Computed values

double perovskite La₂CoTiO₆; r²SCAN+U and HSE06; highest polar longitudinal frequency 677 cm-1